Compound & Space group & Functional & Result \\
\hline
Mg2CdZnO4 & I-42m & r2SCAN & 11 component of the elastic stiffness tensor in Voigt notation 153 GPa; 12 component of the elastic stiffness tensor in Voigt notation 114 GPa; 13 component of the elastic stiffness tensor in Voigt notation 114 GPa; 33 component of the elastic stiffness tensor in Voigt notation 141 GPa; 44 component of the elastic stiffness tensor in Voigt notation 62.9 GPa; 66 component of the elastic stiffness tensor in Voigt notation 61.4 GPa \\
HfMnAu4 & #12 & r2SCAN & 44 component of the elastic stiffness tensor in Voigt notation 82.2 GPa; 55 component of the elastic stiffness tensor in Voigt notation 45.7 GPa; 66 component of the elastic stiffness tensor in Voigt notation 69.9 GPa; 15 component of the elastic stiffness tensor in Voigt notation 4.7 GPa; 25 component of the elastic stiffness tensor in Voigt notation -6.5 GPa; 35 component of the elastic stiffness tensor in Voigt notation 24.3 GPa \\
VCoRuPt & #47 & r2SCAN & 11 component of the elastic stiffness tensor in Voigt notation 314 GPa; 12 component of the elastic stiffness tensor in Voigt notation 170 GPa; 13 component of the elastic stiffness tensor in Voigt notation 164 GPa; 22 component of the elastic stiffness tensor in Voigt notation 321 GPa; 23 component of the elastic stiffness tensor in Voigt notation 152 GPa; 33 component of the elastic stiffness tensor in Voigt notation 350 GPa \\
La4N2SeS2 & #12 & r2SCAN+rVV10 & 46 component of the elastic stiffness tensor in Voigt notation 1.4 GPa \\
BaSrTa2O7 & #71 & r2SCAN & 44 component of the elastic stiffness tensor in Voigt notation 71.4 GPa; 55 component of the elastic stiffness tensor in Voigt notation 45.4 GPa; 66 component of the elastic stiffness tensor in Voigt notation 83.3 GPa \\
Mg5VRh6 & Cmmm & r2SCAN & 44 component of the elastic stiffness tensor in Voigt notation 79.1 GPa; 55 component of the elastic stiffness tensor in Voigt notation 78.6 GPa; 66 component of the elastic stiffness tensor in Voigt notation 64.4 GPa \\
Sr2PtZn2 & C2/m & r2SCAN & 44 component of the elastic stiffness tensor in Voigt notation 19.3 GPa; 55 component of the elastic stiffness tensor in Voigt notation 17.4 GPa; 66 component of the elastic stiffness tensor in Voigt notation 16.7 GPa; 15 component of the elastic stiffness tensor in Voigt notation -2.0 GPa; 25 component of the elastic stiffness tensor in Voigt notation 6.1 GPa; 35 component of the elastic stiffness tensor in Voigt notation -3.3 GPa \\
Y6PtTe3S2 & C2/m & r2SCAN+rVV10 & 44 component of the elastic stiffness tensor in Voigt notation 53.3 GPa; 55 component of the elastic stiffness tensor in Voigt notation 53.1 GPa; 66 component of the elastic stiffness tensor in Voigt notation 42.4 GPa; 15 component of the elastic stiffness tensor in Voigt notation -18.7 GPa; 25 component of the elastic stiffness tensor in Voigt notation 17.5 GPa; 35 component of the elastic stiffness tensor in Voigt notation -2.3 GPa \\
CaIrIn2 & #63 & r2SCAN & 44 component of the elastic stiffness tensor in Voigt notation 36.8 GPa; 55 component of the elastic stiffness tensor in Voigt notation 64.7 GPa; 66 component of the elastic stiffness tensor in Voigt notation 31.5 GPa \\
Ba3SnS4 & #25 & r2SCAN+rVV10 & 11 component of the elastic stiffness tensor in Voigt notation 73.2 GPa; 12 component of the elastic stiffness tensor in Voigt notation 27.2 GPa; 13 component of the elastic stiffness tensor in Voigt notation 45.2 GPa; 22 component of the elastic stiffness tensor in Voigt notation 52.5 GPa; 23 component of the elastic stiffness tensor in Voigt notation 11.7 GPa; 33 component of the elastic stiffness tensor in Voigt notation 72.1 GPa \\
kyanite-type Al2GeO5 & - & r2SCAN & 24 component of the elastic stiffness tensor in Voigt notation -3.7 GPa; 25 component of the elastic stiffness tensor in Voigt notation -1.6 GPa; 26 component of the elastic stiffness tensor in Voigt notation -5.0 GPa; 34 component of the elastic stiffness tensor in Voigt notation -1.3 GPa; 35 component of the elastic stiffness tensor in Voigt notation -17.4 GPa; 36 component of the elastic stiffness tensor in Voigt notation -1.1 GPa \\
HfTaSe4 & #12 & r2SCAN+rVV10 & 11 component of the elastic stiffness tensor in Voigt notation 47.6 GPa; 12 component of the elastic stiffness tensor in Voigt notation 10.0 GPa; 13 component of the elastic stiffness tensor in Voigt notation 29.1 GPa; 22 component of the elastic stiffness tensor in Voigt notation 141 GPa; 23 component of the elastic stiffness tensor in Voigt notation 27.4 GPa; 33 component of the elastic stiffness tensor in Voigt notation 96.7 GPa \\
Ba2VO4 & #139 & r2SCAN+U & 11 component of the elastic stiffness tensor in Voigt notation 186 GPa; 12 component of the elastic stiffness tensor in Voigt notation 67.2 GPa; 13 component of the elastic stiffness tensor in Voigt notation 59.9 GPa; 33 component of the elastic stiffness tensor in Voigt notation 165 GPa; 44 component of the elastic stiffness tensor in Voigt notation 34.5 GPa; 66 component of the elastic stiffness tensor in Voigt notation 82.8 GPa \\
Sc3TaO7 & #63 & r2SCAN & 44 component of the elastic stiffness tensor in Voigt notation 83.6 GPa; 55 component of the elastic stiffness tensor in Voigt notation 129 GPa; 66 component of the elastic stiffness tensor in Voigt notation 89.4 GPa \\
VNi6Ge & #123 & r2SCAN & 11 component of the elastic stiffness tensor in Voigt notation 322 GPa; 12 component of the elastic stiffness tensor in Voigt notation 175 GPa; 13 component of the elastic stiffness tensor in Voigt notation 182 GPa; 33 component of the elastic stiffness tensor in Voigt notation 301 GPa; 44 component of the elastic stiffness tensor in Voigt notation 126 GPa; 66 component of the elastic stiffness tensor in Voigt notation 136 GPa \\
Ba2ZrGeO6 & Fm-3m & r2SCAN & 11 component of the elastic stiffness tensor in Voigt notation 295 GPa; 12 component of the elastic stiffness tensor in Voigt notation 115 GPa; 44 component of the elastic stiffness tensor in Voigt notation 120 GPa \\